Calculated properties

| Crystal | Space group | System | Method | Remark | Result |
|---|---|---|---|---|---|
| monoclinic Ga2O3 | - | vacancy-Ca pair (V_Ga–Ca_Ga), at Ga sites with 4 O neighbors (average 1.84 Å) and 6 O neighbors (average 2.00 Å), spin moment 0 μB in the -2 charge state and 1 μB in the -3 charge state, with the -2 charge state in a metastable structure | HSE | one charge is never the lowest (negative U); may be a broken-symmetry spin state; the pair isn't bound at some charges; an unsure charge correction; such values missed their lab check | PL FWHM (0 K, electron capture, initial charge -2) 0.59 eV |
| tungstenite (WS2) | P6_3/mmc | S vacancy, total spin moment of 0 μB in the 0 charge state and 1 μB in the -1 charge state | HSE | such values missed their lab check | PL FWHM (0 K, electron capture, initial charge 0) 0.10 eV; PL band width W(0 K) for hole capture by the -1 state 0.09 eV |
| diamond cubic Si | Fd-3m | Ga-Al pair (Ga_Si–Al_Si), total spin moment of 1 μB in the -1 charge state and 0 μB in the -2 charge state | r²SCAN | the pair isn't bound at some charges; such values missed their lab check | PL band width W(0 K) for hole capture by the -2 state 0.14 eV |
| zinc-blende SiGe | F-43m | B on Si's site next to a vacancy of Si, an ordered alloy, net spin 1 μB at charge -2 and 0 μB at charge -3 | DD-r2SCAN | the spin is unsure; the same atoms are lower as another defect; a lower electronic state was found; the pair isn't bound at some charges; such values missed their lab check | PL band width W(0 K) for hole capture by the -3 state 0.10 eV |
| alpha-GaN | - | Li-B pair (Li_Ga–B_Ga), net spin moment: 1 μB for charge +1, 0 μB for charge 0, metastable defect configuration for charge 0 | DD-r2SCAN | the same atoms are lower as another defect; such values missed their lab check | PL FWHM (0 K, electron capture, initial charge +1) 0.40 eV |
| zinc-blende ZnSe | - | Ag atom occupying a Zn lattice site, total spin moment of 1 μB in the 0 charge state and 0 μB in the -1 charge state | HISS | such values missed their lab check | PL FWHM (0 K, electron capture, initial charge 0) 0.16 eV; PL band width W(0 K) for hole capture by the -1 state 0.13 eV |
| cubic diamond (C) | - | B-vacancy complex (V_C–B_C), total spin moment of 2 μB in the -1 charge state and 1 μB in the -2 charge state | r²SCAN | the pair isn't bound at some charges; such values missed their lab check | PL FWHM (0 K, electron capture, initial charge -1) 0.22 eV; PL band width W(0 K) for hole capture by the -2 state 0.26 eV |
| monoclinic InGaZnO4 | P2/m | vacancy-W pair (V_Zn–W_In), cation-ordered model, 6-fold O-coordinated In site, mean neighbour distance 2.19 Å, spin moment 1 μB at charge +2 and 0 μB at charge +1 | HSE | such values missed their lab check | PL FWHM (0 K, electron capture, initial charge +2) 0.47 eV |
| zinc-blende GaP | F-43m | Ni on Ga's site, net spin 2 μB at charge -1 and 1 μB at charge -2 | r²SCAN | such values missed their lab check | PL FWHM (0 K, electron capture, initial charge -1) 0.14 eV; PL band width W(0 K) for hole capture by the -2 state 0.14 eV |
| tetragonal rutile SnO2 | - | Mg atom occupying a Sn lattice site, total spin moment of 1 μB in the -1 charge state and 0 μB in the -2 charge state | HISS | such values missed their lab check | PL FWHM (0 K, electron capture, initial charge -1) 0.56 eV |
| monoclinic HfO2 | P21/c | S on O's site next to a vacancy of O, on the O site with 3 Hf neighbours at a mean 2.08 Å and the O site with 3 Hf neighbours at a mean 2.08 Å, net spin 1 μB at charge +1 and 0 μB at charge 0, in a metastable form at charge 0 | DD-r2SCAN | the host also self-traps holes; such values missed their lab check | PL band width W(0 K) for hole capture by the 0 state 0.47 eV |
| tetragonal HfSiO4 | I4_1/amd | Ti atom occupying a Hf lattice site, total spin moment of 0 μB in the 0 charge state and 1 μB in the -1 charge state | HISS | such values missed their lab check | PL FWHM (0 K, electron capture, initial charge 0) 0.62 eV; PL band width W(0 K) for hole capture by the -1 state 0.59 eV |
| β-Si3N4 | - | O-Hf pair (O_i–Hf_Si), net spin moment: 1 μB for charge -1, 0 μB for charge -2, metastable defect configuration for charge -2 | HSE | one charge is never the lowest (negative U); such values missed their lab check | PL FWHM (0 K, electron capture, initial charge -1) 0.67 eV; PL band width W(0 K) for hole capture by the -2 state 0.50 eV |
| low quartz (SiO2) | - | C-As pair (C_O–As_Si), total spin moment of 1 μB in the +2 charge state and 0 μB in the +1 charge state | DD-r2SCAN | it has rearranged away from the named sites; the same atoms are lower as another defect; such values missed their lab check | PL FWHM (0 K, electron capture, initial charge +2) 0.70 eV; PL band width W(0 K) for hole capture by the +1 state 0.61 eV |
| zinc-blende GaAs | F-43m | vacancy-Si pair (V_As–Si_As), total spin moment of 0 μB in the +2 charge state and 1 μB in the +1 charge state | HSE | one charge is never the lowest (negative U); such values missed their lab check | PL FWHM (0 K, electron capture, initial charge +2) 0.11 eV |
| 4H-SiC | - | vacancy-O pair (V_C–O_C), on a hexagonal C lattice site and a quasi-cubic C lattice site, respectively, total spin moment 1 μB in the +1 charge state and 0 μB in the 0 charge state | HSE | such values missed their lab check | PL FWHM (0 K, electron capture, initial charge +1) 0.41 eV; PL band width W(0 K) for hole capture by the 0 state 0.38 eV |